Calculated properties

Sr3SiO [Pnma], Ge substituting for Si, 1 in 8 by r2SCAN+rVV10 (remark: doubtful: it includes the strain energy of another functional's geometry) → ΔE$_{sub}$ -0.5 eV
5H-CaAlSi, substitutional Cd on the Ca site (site 3 of 3), site fraction 1/15 by GGA-PBEsol (remark: doubtful) → ΔE$_{sub}$ 2.3 eV
InGa$_2$Al$_2$Sb$_5$ [Cm, No. 8], substitutional Pb on the Ga site (site 1 of 2), site fraction 1/6 by GGA-PBEsol (remark: doubtful) → ΔE$_{sub}$ 1.0 eV
Cu2ZnSiSe4 [Pmn21], Cr substituting for Si, 1 in 4 by r²SCAN → ΔE$_{sub}$ 0.2 eV
3R-copper aluminum oxide, substitutional Tl on the Al site, site fraction 1/16 by r²SCAN → ΔE$_{sub}$ 8.3 eV
CsMnCl3 [Pm-3m], Sr substituting for Mn, 1 in 8 by SevenNet-l3i5 (machine-learned potential) → ΔE$_{sub}$ -4.0 eV
delta-strontium metasilicate, substitutional Ba on the Sr site (site 3 of 3), site fraction 1/6 by r²SCAN → ΔE$_{sub}$ 0.0 eV
CaPd$_2$NiGa$_4$ [R-3m, No. 166], substitutional Pt on the Pd site, site fraction 1/8 by GGA-PBEsol → ΔE$_{sub}$ -0.2 eV
2H-YCuO$_2$ [P6$_3$/mmc, No. 194], substitutional Re on the Y site, site fraction 1/8 by HSE (remark: doubtful: it includes the strain energy of another functional's geometry) → ΔE$_{sub}$ 8.4 eV
HfP2S6 [Fdd2], Ge substituting for P, 1 in 8 by r²SCAN → ΔE$_{sub}$ 1.4 eV
Sr$_2$Cu$_3$ZnSn$_4$ [C222, No. 21], substitutional Bi on the Sn site (site 1 of 3), site fraction 1/12 by vdW-DF3-opt1 (remark: doubtful: it includes the strain energy of another functional's geometry) → ΔE$_{sub}$ 0.3 eV
MoIr7 [Fm-3m], Ni substituting for Ir (next to 10 Ir and 2 Mo), 1 in 28 by GGA-PBEsol → ΔE$_{sub}$ 0.4 eV
Cd$_3$ZnSe$_2$Te$_2$ [Pm, No. 6], substitutional I on the Se site (next to 3 Cd and 1 Zn), site fraction 1/8 by HSE (remark: doubtful: it includes the strain energy of another functional's geometry) → ΔE$_{sub}$ 1.6 eV
yttrium hexaboride (YB$_6$) [Pm-3m, No. 221], substitutional Ba on the Y site, site fraction 1/4 by r2SCAN+rVV10 → ΔE$_{sub}$ -0.3 eV
Zr$_4$NbAu$_3$ [P4/mmm, No. 123], substitutional Pd on the Au site (8-fold site), site fraction 1/12 by HSE → ΔE$_{sub}$ -0.2 eV
beryllium diphosphide (BeP$_2$) [C2/c, No. 15], substitutional Co on the P site (site 1 of 5), site fraction 1/48 by PET-OMat-S (machine-learned potential) → ΔE$_{sub}$ 2.9 eV